Calculated properties

Compound & Space group & System & Theory & Remark & Result \\
\hline
a 5-atom Mn cluster on bare Si(100), with buckled dimers (p(2×2)) & - & lowest form found, unreacted with the surface & DFT-PBEsol & the same calculation in r2SCAN+rVV10 missed its lab check; an atom lies within the surface; includes a change of depth between the clusters; the flat form isn't level & energy to split into adsorbed clusters of 3 and 2 atoms 0.73 eV \\
Hf0.75Zr0.25O2 (polar orthorhombic Pca2₁) doped with Y on 12.5% of the cation sublattice and charge-balanced by vacancies on 3.12% of O sites & - & zero external stress, single Hf21Zr7Y4O62 SQS cell, concerted ferroelectric switching by O migration across the cation layers via Pbcm & r2SCAN+rVV10 & not checked against measurements & switching barrier 174.8 meV per formula unit; energy of the reversed state relative to the start, with the dopants left in place 20.3 meV per formula unit; spontaneous polarization (half the charge switched along c) 70.4 μC/cm² \\
Q³ α-cristobalite SiO2(101) surface (4.9 SiOH nm⁻²) & - & band of the C-C stretch of CH bonded to two C and Hf (the higher in wavenumber of 2 such; 2 modes per cell) at the reacting site before the step O-Hf(C5H5)(OH)2* + H2O → O-Hf(OH)3* + CpH (earlier: HfCp(NMe2)3 binds at O-H and loses NMe2 as HNMe2, then H2O replaces the grafted group's NMe2 with OH, releasing HNMe2 (twice)), in-plane cell area of 1.6 nm² & rev-vdW-DF2 & such values missed their lab check in r2SCAN+rVV10 & harmonic wavenumber (intensity-weighted mean) 1356 cm-1 \\
*Ni(PF3)3 → *Ni(PF3)2 + *PF3 on the Al-terminated (10-11) facet of Ni2Al3 & - & - & rev-vdW-DF2 & this method missed its lab check; no saddle was found on the path & energy of the proposed path's top above the adsorbed reactant 0.03 eV \\
five-coordinate site of α-AlF3(01-12) & - & reaction Al(tfac)* + F* + Htfac(g) → Al(tfac)2* + HF(g) (tfac = trifluoroacetylacetonate) at a top Al atom (originally bonded to 5 F), surface area of 1.92 nm² per cell & ωB97M-V//r2SCAN+rVV10 & not checked against measurements; a state may be metastable & reaction energy of the ligand's uptake 0.59 eV \\
the aqueous cleavage of the Hf-N bond of HfF3-NH2 (a cluster model of the oxidised surface of a nitride of Hf) by H2O2 (keeping its O-O bond) & - & 3 further explicit waters, etchant at 1 mol/L, a path on which the metal first binds the new group & LC-ωPBE-D3(BJ)/SMD//B3LYP-D4 & this method missed its lab check; the change with temperature is unreliable; the metal has fewer neighbors than in many solids, so may react far more easily than its film; the metal may hold too few waters; ωB97M-V's barriers on metals are below measured ones & log10 of the Eyring rate per bond in s⁻¹ (80 °C, 1 mol/L of etchant) 5.4 \\
alpha-Al2O3 & R-3c, No. 167 & magnesium-gallium pair (MgAl–GaAl), charge +2, spin 3/2, about C1 symmetry, nucleus: O with 4 Al at 1.87 to 2.02 Å, 4.59 Å from the atom with the most spin & hybrid DFT (HSE06) & - & isotropic ¹⁷O hyperfine coupling a -6.56 MHz; axial ¹⁷O hyperfine coupling b (A∥ = a + 2b) -7.50 MHz; quadrupole coupling eQVzz/h of ¹⁷O -0.98 MHz; field-gradient asymmetry η 0.81; net spin on the atom (in its Voronoi cell) 0.128 electrons; net s spin on the atom (in its PAW sphere) 0.003 electrons \\
the reaction CHCHCCHCH2CHC* + O* → CCHCH2CHCCHC* + OH* on Pt(111) & - & - & RPBE//rev-vdW-DF2 & - & activation barrier from the separately adsorbed reactants 1.61 eV \\
gas-phase abstraction MoH2(EtCp)2 + OH → MoH2(cyclo[C(CHCH3)CHCHCHCH])(EtCp) + H2O & - & - & transition-state theory with Eckart tunneling on ωB97M-V//ωB97X-D3(BJ) & not checked against measurements; overstated, as the saddle lies below the reactants & log10 of the reaction probability per collision (100 °C, high-pressure limit) -0.1; log10 of the reaction probability per collision (200 °C, high-pressure limit) -0.4; log10 of the reaction probability per collision (300 °C, high-pressure limit) -0.9; log10 of the reaction probability per collision (400 °C, high-pressure limit) -1.3 \\
Nb & Im-3m, No. 229 & pure shear stress on the (112) plane in the [11-1] direction & DFT-PBEsol & - & true shear stress (at 21% shear strain) 9.20 GPa; true shear stress (at 24.5% shear strain) 10.8 GPa; true shear stress (at 28% shear strain) 12.2 GPa \\
amorphous In-Zn oxide (In:Zn = 1:2) & - & In atom (bonded to 6 O at 2.05 to 2.48 Å), defect-free, quenched sample 7 & DFT (r2SCAN) & such values missed their lab check, which had only other elements; a learned potential made the glass & quadrupole coupling C_Q of ¹¹⁵In -277 MHz; field-gradient asymmetry η 0.58 \\
gaseous MnCp(C2Me2)(CO)⁺ & - & doublet, cation of: (2-butyne)(carbonyl)(cyclopentadienyl)manganese & ωB97X-D3(BJ) & a ground state's spin is unsure & Hirshfeld charge on the Mn atom 0.23 e; Hirshfeld charge on the cyclopentadienyl ligand 0.40 e; Hirshfeld charge on the 2-butyne ligand 0.27 e; Hirshfeld charge on the carbonyl ligand 0.11 e; Hirshfeld spin population on the Mn atom 1.10; Hirshfeld spin population on the cyclopentadienyl ligand -0.03 \\
the reaction Co(tmeda)Cl2* → Co(CH3N(CH2)CH2CH2N(CH3)CH3)Cl2* + H* on Si-terminated CoSi2(111) precovered with 2.7 N(CH3)2 per nm² & - & 1.49 nm² cell, tmeda: tetramethylethylenediamine & rev-vdW-DF2 & this method missed its lab check on clean surfaces' barriers; further bonds break past the saddle & energy of the transition state relative to the gas-phase reactant 0.19 eV \\
HfSiO4 & I41/amd & Cu on Hf's site, charge 0, spin 3/2, about Cs symmetry, nucleus: O with 1 Si at 1.63 Å, 1 Cu at 1.99 Å and 1 Hf at 2.14 Å, 1.99 Å from the atom with the most spin, mean of 2 alike & PBEsol on HSE06 geometries & a lower, rearranged state exists; the ground state is unsure & isotropic ¹⁷O hyperfine coupling a -15.4 MHz; axial ¹⁷O hyperfine coupling b (A∥ = a + 2b) -12.5 MHz; quadrupole coupling eQVzz/h of ¹⁷O 5.00 MHz; net spin on the atom (in its Voronoi cell) 0.224 electrons \\
gas-phase protolysis Rh(EtCp)(cod) + N2H4 → Rh(NH2NH)(cod) + EtCpH & - & EtCpH: 1-ethylcyclopentadiene, cod: 1,5-cyclooctadiene & transition-state theory with Eckart tunneling on ωB97M-V//ωB97X-D3(BJ) & this method missed its lab check on rates & log10 of the reaction probability per collision (100 °C, high-pressure limit) -24.8; log10 of the reaction probability per collision (200 °C, high-pressure limit) -20.7; log10 of the reaction probability per collision (300 °C, high-pressure limit) -18.1; log10 of the reaction probability per collision (400 °C, high-pressure limit) -16.2 \\
amorphous In-Ga-Zn oxide (In:Ga:Zn = 3:1:1) & - & Zn atom (neighbours O at 1.94, 1.98 and 2.08 Å; H at 1.61 Å; nearest metal Ga at 2.87 Å; 1.61 Å from the defect) at an O vacancy with one H 2.7 Å away (charge -1; as H on metal; the missing O was bonded to 2 In and 1 Ga; the metals nearest to the vacant site are In at 1.5 Å, Ga at 1.7 Å, In at 2.9 Å, Zn at 3.2 Å and In at 3.3 Å) & LAK on r2SCAN geometries & such values missed their lab check; a learned potential made the glass; metals trap two of the electrons, and in HSE06 such forms are almost never as stable as charge +1; includes a lasting rearrangement of the glass; the sign means little, as η is near 1 & quadrupole coupling C_Q of ⁶⁷Zn -17.0 MHz; field-gradient asymmetry η 0.91 \\
amorphous indium gallium zinc oxide with an atomic ratio of In:Ga:Zn = 1:4:1 & - & O atom (bonded to 3 Ga and 1 Zn; 2.31 Å from the defect) at an O vacancy holding one H (charge +1; as H on metal; the missing O was bonded to 1 In, 1 Ga and 2 Zn; nearest metals Zn at 1.9 Å, Zn at 1.9 Å, In at 2.2 Å, Ga at 2.5 Å and Ga at 3.6 Å) & LAK on r2SCAN geometries & such values missed their lab check; a learned potential made the glass & quadrupole coupling C_Q of ¹⁷O 1.32 MHz \\
Cu(iPr-amd) adsorbed on Al/Cu-terminated η2-CuAl(001) (axes b < c < a) & - & iPr-amd: N,N'-diisopropylacetamidinate & rev-vdW-DF2 & - & zero-point energy change on adsorption 0.07 eV; net Bader charge on the adsorbate -1.09 e; work function change on adsorption (one adsorbate per 1.48 nm²) -0.74 eV; highest harmonic wavenumber of the adsorbate 3135 cm-1 \\
fluorinated bixbyite In2O3(111) with 3.4 F/nm² & - & ligand transfer F* + AlCl(CH3)2 → Cl* + AlF(CH3)2, which hands Cl to a top In atom (originally bonded to 3 O and 3 F), surface area of 1.78 nm² per cell & rev-vdW-DF2//r2SCAN+rVV10 & r2SCAN+rVV10 missed its lab check on barriers; a higher saddle may lie on the way; a lower path may exist; a more strongly bound state lies off this path; the reagent may bind far more strongly at the surface's O; the saddle may be that of another motion & overall barrier (largest rise from any state to a later one, desorption included) 1.79 eV \\
gaseous TeEt2 & - & name: diethyltellurium & binary-encounter-Bethe (BEB) theory on G0W0 levels//ωB97X-D3(BJ) & not checked against measurements & electron-impact ionization rate coefficient (Maxwellian electrons, kT = 2 eV) 1.2e-15 m³/s; electron-impact ionization rate coefficient (Maxwellian electrons, kT = 3 eV) 7e-15 m³/s; electron-impact ionization rate coefficient (Maxwellian electrons, kT = 5 eV) 3.5e-14 m³/s; electron-impact ionization rate coefficient (Maxwellian electrons, kT = 10 eV) 1.5e-13 m³/s \\
zero-bias MIM junction of FE HfO2(001) (Pca2_1) with W(110) on both sides & - & 8 cation planes thick, bcc W strained to fit the film, abrupt single-domain model, polarization counted from cubic fluorite, with 1/2 N added for each outermost cation at its top interface & PBEsol with a finer k-mesh on r2SCAN+rVV10 geometries & not checked against measurements & energy difference between the polarities (polarized up minus down) 0.06 J/m² \\
Rh(CH2CHCHCH2)Cp adsorbed on Rh(211) precovered with 7.9 NH per nm² & - & in-plane cell area 1.78 nm² & rev-vdW-DF2 & this method missed its lab check on clean surfaces; it binds differently on the clean surface & change in adsorption energy from the clean surface (positive if weaker) 2.88 eV \\
wurtzite AlN & P63mc & vacancy of Al next to a vacancy of N, net spin 1 μB at charge +1 and 0 μB at charge 0, in a metastable form at charge 0 & DFT (r2SCAN) & such barriers missed their lab check, and real ones can be far lower & Marcus capture barrier (hole capture at charge 0) 0.19 eV \\
the aqueous cleavage of the In-Sb bond of In(OH)2(H2O)-SbH2 (a cluster model of InSb) by water & - & 3 further explicit waters, in pure water, hydrolysis & r2SCAN-D4/SMD//B3LYP-D4 & this method missed its lab check; the change with temperature is unreliable; B3LYP-D4 and ωB97M-V disagree, so the saddle may be misplaced; the metal has fewer neighbors than in many solids, so may react far more easily than its film; the metal may hold too few waters; ωB97M-V's barriers on metals are below measured ones & log10 of the Eyring rate per bond in s⁻¹ (80 °C, in pure water) -4.0; log10 of the Eyring rate per bond in s⁻¹ (160 °C, in pure water) -1.7 \\
m-ZrO2 & - & selenium substitutional on oxygen (SeO), at the O site with 3 Zr neighbors (average distance 2.09 Å), spin moment 0 μB in the +8 charge state and 1 μB in the +7 charge state & DD-r2SCAN & it has rearranged away from the named sites; one charge is never the lowest (negative U); an unsure charge correction; such values missed their lab check & emission width at 0 K (electron capture at charge +8) 0.55 eV \\
amorphous InGaZnO4 with 6.9 OH/nm² & - & band of the rock of CH3 bonded to Al (the lower in wavenumber of 2 such; 2 modes per cell) at the reacting site after the step O-H* + AlMe3 → O-AlMe2* + CH4, in-plane cell area of 1.2 nm² & rev-vdW-DF2 & not checked against measurements; one small patch, and a learned potential made the glass; the product may have lower forms & infrared intensity (per cell, field normal to the surface) 5.2 km/mol \\
reconstructed hydroxylated tetragonal SrTiO3(001) with SrO termination, μ2-OH bridging two Sr plus lattice OH, after adsorption of 3.3 HF/nm² & - & removal of one surface atom as H2O(g), surface area of 1.21 nm² per cell & HSE06//r2SCAN+rVV10 & not checked against measurements; an upper bound & removal energy (at the easiest site found, with any ligands taken from the surface) 0.85 eV \\
atomic I adsorbed on Ru(0001) precovered with 2.9 tmm per nm² & - & 1.02 nm² cell, tmm: trimethylenemethane & RPBE//rev-vdW-DF2 & the same calculation in rev-vdW-DF2 missed its lab check on clean surfaces & adsorption energy (negative if bound) -1.94 eV; change in adsorption energy from the clean surface (positive if weaker) 1.04 eV \\
AlH2Cp adsorbed on Al-terminated NiAl(100) & - & - & RPBE//rev-vdW-DF2 & the same calculation in rev-vdW-DF2 missed its lab check on binding energies; an adsorbate's ring lies on the surface, and has nearly left its metal & harmonic free energy of adsorption at 10 Pa (200 °C) -0.58 eV; harmonic free energy of adsorption at 10 Pa (300 °C) -0.25 eV; harmonic free energy of adsorption at 10 Pa (400 °C) 0.07 eV \\
W2C & P-31m, No. 162 & lanthanum diffusion by exchange with a vacancy, W-site substitutional–vacancy pair, vacancy also on the W site & DFT (r2SCAN) & not checked against measurements & solute-vacancy binding energy (positive if they attract) 2.51 eV \\
TiSi2 & Fddd, No. 70 & Ca impurity, rich limits from the elemental reference phases or the onset of spontaneous vacancy formation, neglecting secondary compound phases & PBEsol on r2SCAN geometries & the same calculation in r2SCAN missed its lab check & equilibrium activation energy of diffusion by Si vacancies, from its most stable site (Ti-rich) 2.29 eV; equilibrium activation energy of diffusion by Si vacancies, from its most stable site (Si-rich) 4.95 eV \\
the aqueous cleavage of the Si-Si bond of Si(OH)2-Si on an edge of a ten-atom cage cut from silicon and capped with H, as on a (100) face (a cluster model of silicon) by F⁻ with NH4⁺ & - & 3 further explicit waters, etchant at 1 mol/L, its parts already together, associative path & ωB97M-V/SMD//B3LYP-D4 & this method missed its lab check & electronic energy of the reactant complex relative to the separated reactants -60.8 kJ/mol; electronic energy of the first transition state relative to the separated reactants (Si-F forms) -36.2 kJ/mol; electronic energy of the first intermediate relative to the separated reactants (adduct) -52.3 kJ/mol; electronic energy of the second transition state relative to the separated reactants (Si-Si breaks) -44.2 kJ/mol; electronic energy of the second intermediate relative to the separated reactants (with the bond broken and a new group on the center) -57.5 kJ/mol; electronic energy of the third transition state relative to the separated reactants (H transfer) -31.8 kJ/mol \\